HSE gives the (010) surface of MgPd6Ag5 (Cmmm) (6.0 Å film) (remark: doubtful: it includes the strain energy of another functional's geometry) a specific surface energy of 1.09 J m-2.

HISS predicts that monoclinic Ni5V(110) surface (C2/m) (6.3 Å thick) has a density of states within about 0.2 eV of the Fermi energy of 0.378 states/eV per atom.

PBEsol+DMFT gives a zinc-for-silver substitution (site 2 of 2) in orthorhombic NbAg3Se2Te2 (Cmm2) (1/12 substitution) a largest screened d-shell local moment in the paramagnetic phase of 0.411 Bohr magnetons and an instantaneous d-shell moment (maximum over sites) of 1.740 Bohr magnetons.

r²SCAN+D3(BJ) predicts that a two-dimensional (2D) nanosheet of monoclinic ZnLiCl3 (C2/m) (number of layers: 1) has a conduction band minimum below the vacuum level of 2.77 eV.

HSE gives Au substituting for Zn in Cd3ZnS3Te (P3m1) (1 in 4) (remark: doubtful) a calculated width of the largest electronic gap close to E_F of 1.205 eV, a total magnetic moment per cell of 0.000 Bohr magnetons and a largest atomic spin magnetic moment of 0.000 Bohr magnetons.

r²SCAN+D3(BJ) predicts that Sb substituting for Se in MgAgSe2O6 (C2/m) (1 in 6) (remark: doubtful: the average over energy may be far from the value at the Fermi level itself, and can even change the other way) has a density of states within about 0.4 eV of the Fermi energy of 0.290 states/eV per atom.

vdW-DF-cx gives a neutral iodine vacancy (site 3 of 3) in rhombohedral PbCa2I6 (R-3m) (supercell size: 36 atoms) a total magnetic moment per cell of 1 Bohr magnetons and a largest atomic spin magnetic moment of 0.240 Bohr magnetons.

r²SCAN gives YOBr (P4/nmm) a 50th-percentile optical transition energy of 8.848 eV.